Q: What does DFT-LDA give for monoclinic Nb10C7 (space group C2/m, No. 12)?
A: The formation energy per atom is -0.60 eV/atom.